Simulation summary

Ir4Ge3Si (space group Pm), (100) surface, ending in half a plane of Ge over 2 Ir and Ge and, on the other side, ending in half a plane of Ge over Ge, 2 Ir and Si; DFT-r2SCAN; average surface energy 2.07 J m-2; mean surface stress (fxx + fyy)/2 (tension positive) 2.0 N/m
chalcopyrite CuAlS2 (space group I-42d), (101) surface, ending in Cu over S and Cu and, on the other side, ending in S over Al, S and Al; DFT-r2SCAN; average surface energy 0.63 J m-2; offset of the empty surface band minimum below the bulk CBM 0.14 eV; mean surface stress (fxx + fyy)/2 (tension positive) -0.2 N/m
Sc5RuAl4 (100) surface (space group P4/mmm), top layer RuAl4, then 5 Sc and, on the other side, top layer 5 Sc, then RuAl4; DFT-r2SCAN; average surface energy 1.82 J m-2; mean surface stress (fxx + fyy)/2 (tension positive) 1.5 N/m
Zr3TiBi2 (011) surface (space group Immm), top layer a half layer of Bi, then Ti and, on the other side, top layer a half layer of Bi, then Zr; DFT-r2SCAN; average surface energy 1.41 J m-2; mean surface stress (fxx + fyy)/2 (tension positive) 1.9 N/m
MnCrF4 (100) surface (space group P21/c), top layer F, then Cr and, on the other side, top layer F, then Mn; r2SCAN+U; average surface energy 0.57 J m-2; offset of the empty surface band minimum below the bulk CBM 0.72 eV; mean surface stress (fxx + fyy)/2 (tension positive) 2.2 N/m
ZrCoGa (space group P-62m), (11-20) surface, ending in half a plane of Ga over 2 Ga and, on the other side, ending in half a plane of Ga over 2 Zr; DFT-r2SCAN; average surface energy 2.11 J m-2; mean surface stress (fxx + fyy)/2 (tension positive) 1.4 N/m
AgAlSeS (11-1) surface (space group Cc), top layer Ag, then S and, on the other side, top layer Se, then Al; DFT-r2SCAN; average surface energy 0.47 J m-2; mean surface stress (fxx + fyy)/2 (tension positive) 0.0 N/m
Sr2Rh4GaSb3 (100) surface (space group P-4m2), top layer SrRh2Sb2, then SrRh2GaSb and, on the other side, top layer SrRh2GaSb, then SrRh2Sb2; DFT-r2SCAN; average surface energy 0.96 J m-2; mean surface stress (fxx + fyy)/2 (tension positive) 1.7 N/m
UPtGe (001) surface (space group Imm2), top layer a half layer of Pt, then U and, on the other side, top layer a half layer of Pt, then 2 Ge; DFT-r2SCAN; average surface energy 1.62 J m-2; mean surface stress (fxx + fyy)/2 (tension positive) 0.8 N/m
Ti6Si2P (11-21) surface (space group P-62m), top layer 2 Si, then 2 Ti and, on the other side, top layer TiP, then Ti; DFT-r2SCAN; average surface energy 2.17 J m-2; mean surface stress (fxx + fyy)/2 (tension positive) 1.9 N/m
Ca4PtO6 (10-11) surface (space group R-3c), top layer Ca, then O and, on the other side, top layer O, then 2 Ca; DFT-r2SCAN; average surface energy 1.32 J m-2; energy of occupied surface states above the valence band maximum 0.32 eV; offset of the empty surface band minimum below the bulk CBM 1.48 eV; mean surface stress (fxx + fyy)/2 (tension positive) 0.7 N/m
Co4Pt5 (space group I4/mmm), (100) surface, ending in 3 Pt over Co2Pt and, on the other side, ending in Co2Pt over Co2Pt; DFT-r2SCAN; average surface energy 2.11 J m-2; mean surface stress (fxx + fyy)/2 (tension positive) 2.1 N/m
L21 LaAg2In (100) surface, top layer 2 Ag, then LaIn and, on the other side, top layer LaIn, then 2 Ag; DFT-r2SCAN; average surface energy 1.05 J m-2; mean surface stress (fxx + fyy)/2 (tension positive) 1.3 N/m
AgCr2S4 (space group Fd-3m), (111) surface, ending in half a plane of S over Ag and, on the other side, ending in half a plane of S over S; DFT-r2SCAN; average surface energy 0.91 J m-2; mean surface stress (fxx + fyy)/2 (tension positive) 0.4 N/m
FeBe5 (110) surface (space group F-43m), top layer 2 Be, then FeBe3 and, on the other side, top layer FeBe3, then 2 Be; DFT-r2SCAN; average surface energy 2.24 J m-2; mean surface stress (fxx + fyy)/2 (tension positive) 1.6 N/m
TiNiGa (11-21) surface (space group P-62m), top layer Ni, then Ga and, on the other side, top layer 2 Ni, then 2 Ti; DFT-r2SCAN; average surface energy 1.89 J m-2; mean surface stress (fxx + fyy)/2 (tension positive) 1.7 N/m
Y3Mg3PtZn2 (11-20) surface (space group P-62m), top layer 2 Mg, then PtZn2 and, on the other side, top layer Mg, then 2 Y; DFT-r2SCAN; average surface energy 1.09 J m-2; mean surface stress (fxx + fyy)/2 (tension positive) 0.8 N/m
ScFe6Ge4 (space group R-3m), (10-11) surface, ending in Sc over Fe and, on the other side, ending in FeGe over Ge; DFT-r2SCAN; average surface energy 1.53 J m-2; mean surface stress (fxx + fyy)/2 (tension positive) 2.0 N/m
YCo2Al10 (111) surface (space group Cmcm), top layer YAl, then Al and, on the other side, top layer 2 Al, then Al; DFT-r2SCAN; average surface energy 1.52 J m-2; mean surface stress (fxx + fyy)/2 (tension positive) 1.9 N/m
HgIn4Te2Se (10-1) surface (space group P2/m), top layer a half layer of In, then HgTe and, on the other side, top layer a half layer of In, then In and TeSe; r2SCAN+rVV10; average surface energy 0.47 J m-2; mean surface stress (fxx + fyy)/2 (tension positive) 0.9 N/m
CrNi2Ir (space group I-4m2), (001) surface, ending in NiIr over CrNi and, on the other side, ending in CrNi over NiIr; DFT-r2SCAN; average surface energy 2.75 J m-2; mean surface stress (fxx + fyy)/2 (tension positive) 1.8 N/m
PdTe (space group R3m), (10-11) surface, ending in 2 Te over 2 Pd and, on the other side, ending in Te over Pd; DFT-r2SCAN; average surface energy 0.61 J m-2; mean surface stress (fxx + fyy)/2 (tension positive) 0.3 N/m
pyrite-type SiP2 (111) surface (space group Pa-3), top layer a half layer of P, then 4 Si and, on the other side, top layer a half layer of P, then 3 P; DFT-r2SCAN; average surface energy 1.00 J m-2; mean surface stress (fxx + fyy)/2 (tension positive) 1.5 N/m
Mo2CrB2 (100) surface (space group P4/mbm), top layer Cr, then B and, on the other side, top layer B, then Mo; DFT-r2SCAN; average surface energy 3.27 J m-2; mean surface stress (fxx + fyy)/2 (tension positive) 3.1 N/m